DFT results

PET-OMat-S+D3(BJ) (machine-learned potential) predicts that In2S2BrI (space group Cm) has a volume of 30.0 Å³ per atom.